Calculated properties

SrAg3In3 (Pmmn) by r²SCAN -> CIELAB lightness 84, CIE 1976 a* coordinate 3, CIE b* 0.00, C*ab 3
Sc3IrO (Cmcm) by r²SCAN -> CIELAB lightness 72, CIE 1976 a* coordinate 2, CIE b* 10, C*ab 10
Sr2Pd3In6 (P-62m) by r²SCAN -> CIELAB lightness 87, CIE 1976 a* coordinate -6, CIE b* 12, C*ab 13
AuZn (P213) by r²SCAN -> CIELAB lightness 88, CIE 1976 a* coordinate 0.00, CIE b* 0.00, C*ab 0.00
Ba2Au3ZnGe4 (P-4m2) by r²SCAN -> CIELAB lightness 74, CIE 1976 a* coordinate 2, CIE b* -2, C*ab 3
YbAuGaAl2 (I4mm) by r²SCAN -> CIELAB lightness 78, CIE 1976 a* coordinate -2, CIE b* -5, C*ab 5
ScMo2Al (P4mm) by r²SCAN -> CIELAB lightness 81, CIE 1976 a* coordinate -4, CIE b* 4, C*ab 6
Mg3Au4Zn7 (C2/m) by r²SCAN -> CIELAB lightness 87, CIE 1976 a* coordinate 1, CIE b* 1, C*ab 1
Ca8RhAu2 (C2/m) by r²SCAN -> CIELAB lightness 81, CIE 1976 a* coordinate -3, CIE b* 5, C*ab 6
CaY2Rh2 (P4/mbm) by r²SCAN -> CIELAB lightness 76, CIE 1976 a* coordinate 4, CIE b* -1, C*ab 4
NbPdAu (Pnma) by r²SCAN -> CIELAB lightness 78, CIE 1976 a* coordinate 3, CIE b* 5, C*ab 6
LaPt2GaAl (P4/nmm) by r²SCAN -> CIELAB lightness 77, CIE 1976 a* coordinate 5, CIE b* 7, C*ab 8
Y2Ta2C3 (C2/m) by r²SCAN -> CIELAB lightness 71, CIE 1976 a* coordinate -3, CIE b* 7, C*ab 7
Yb3InC (Pm-3m) by r²SCAN -> CIELAB lightness 67, CIE 1976 a* coordinate 2, CIE b* 1, C*ab 3
La4Y3ScS8 (R-3m) by r²SCAN -> CIELAB lightness 74, CIE 1976 a* coordinate 12, CIE b* 30, C*ab 32
MgAg5 (Amm2) by r²SCAN -> CIELAB lightness 96, CIE 1976 a* coordinate -1, CIE b* 5, C*ab 5
Pd2Zn2In (P4/mbm) by r²SCAN -> CIELAB lightness 83, CIE 1976 a* coordinate 0.00, CIE b* 5, C*ab 5
Zr2B3 (Cmcm) by r²SCAN -> CIELAB lightness 75, CIE 1976 a* coordinate 0.00, CIE b* 1, C*ab 1
Sc8As3PSe4 (R-3m) by r²SCAN -> CIELAB lightness 60, CIE 1976 a* coordinate -1, CIE b* -6, C*ab 6
MgNbPd6 (P4/mmm) by r²SCAN -> CIELAB lightness 83, CIE 1976 a* coordinate -1, CIE b* 1, C*ab 2
CaMgAg2Ga2 (P-3m1) by r²SCAN -> CIELAB lightness 78, CIE 1976 a* coordinate 11, CIE b* -3, C*ab 11
VPd2 (Immm) by r²SCAN -> CIELAB lightness 83, CIE 1976 a* coordinate -2, CIE b* -1, C*ab 2
Y3Ni2Ir7 (R-3m) by r²SCAN -> CIELAB lightness 84, CIE 1976 a* coordinate 0.00, CIE b* 3, C*ab 3
MgHf2Ti3N6 (C2/m) by r²SCAN -> CIELAB lightness 72, CIE 1976 a* coordinate 14, CIE b* 33, C*ab 36
Zn6GaAl12 (R-3) by r²SCAN -> CIELAB lightness 94, CIE 1976 a* coordinate -1, CIE b* -2, C*ab 2
Ca4PdAg3 (P4/mmm) by r²SCAN -> CIELAB lightness 87, CIE 1976 a* coordinate -3, CIE b* 14, C*ab 14
HfPd2Si2 (I4/mmm) by r²SCAN -> CIELAB lightness 75, CIE 1976 a* coordinate -2, CIE b* 7, C*ab 7
Ca4Ag3Au2 (P-3m1) by r²SCAN -> CIELAB lightness 83, CIE 1976 a* coordinate 4, CIE b* -1, C*ab 4
LaSc2P3 (P-3m1) by r²SCAN -> CIELAB lightness 68, CIE 1976 a* coordinate 0.00, CIE b* 1, C*ab 1
YNi4Pt (Cmmm) by r²SCAN -> CIELAB lightness 82, CIE 1976 a* coordinate 1, CIE b* 2, C*ab 2
Ta8Co (I4/mmm) by r²SCAN -> CIELAB lightness 81, CIE 1976 a* coordinate 2, CIE b* 4, C*ab 4
Ca2LaZn2 (Cmcm) by r²SCAN -> CIELAB lightness 83, CIE 1976 a* coordinate -2, CIE b* 9, C*ab 10